According to r²SCAN, NaScS$_{2}$ (R$\bar{3}$m) has a CBM effective mass of 0.75 m_e.
At the r²SCAN level, YSc$_{3}$Rh$_{4}$ (R$\bar{3}$m) shows a bulk resistivity times mean free path along the axis where the product is largest of 15.8 ×10⁻¹⁶ Ω m².
At the r²SCAN level, Cu$_{2}$InAl$_{3}$ (P$\bar{4}$m2) shows a reflectance at 450 nm of 70 %, a reflectance at 550 nm of 48 %, a reflectance at 633 nm of 36 % and a reflectance at 650 nm of 37 %.
According to r2SCAN shifted to the HSE06 gap, Na3O(NO2) (I4cm) has a computed absorption onset relative to the band gap of 0.01 eV, a threshold energy for direct absorption of 10 per micrometer of 2.44 eV, a direct-transition absorption coefficient α(589 nm) of 0.00 per μm and a theoretical maximum power conversion efficiency of a 0.5 μm thick solar cell from direct absorption of 12.5 %.
According to r2SCAN+U, MnSc$_{2}$VO$_{6}$ (P1) has a volume per atom of 11.1 Å³/atom.
At the r²SCAN level, YMgAg$_{2}$ (Fm$\bar{3}$m) shows a CIELAB lightness L* of 77, an a* (CIELAB colour) of 14, a CIE 1976 b* coordinate of 15 and a chroma C* of 21.
According to HSE, FrCuVF6 (Imma, No. 74) has a largest magnitude of the magnetisation integrated over one V-centred atomic sphere of 1.53 μ_B and a largest magnitude of the magnetisation integrated over one Cu-centred atomic sphere of 0.83 μ_B.
According to r2SCAN+rVV10, C$_{8}$H$_{7}$BF$_{3}$K (Pca2$_{1}$) has a B/G of 1.91, a longitudinal acoustic velocity of 3.41 km/s, a sound velocity v$_{T}$ (shear mode) of 1.89 km/s, a mean acoustic wave velocity of 2.10 km/s, a Debye temperature θ$_{D}$ of 279 K and a κ$_{L}$,min of 0.79 W/(m K).